Calculated properties

Crystal & Symmetry & System & Method & Residual (zero-temperature) resistivity [micro-ohm cm] & Ratio of residual resistivity ρ0 to defect content [μΩ cm per % of sites] \\
\hline
TiSi2 (titanium disilicide) & #70 & fluorine atoms randomly occupying silicon lattice sites, 2.9 per 100 lattice sites, or 4% of the Si sites, atoms at rest, averaged over directions & PBEsol + Kubo-Greenwood & 80.4 & 28 \\